[GW (G0W0 from PBE)] HfPtS4 (space group P2/m), -1.2% equibiaxial strain in (100): calculated minimum vertical band gap = 1.480 eV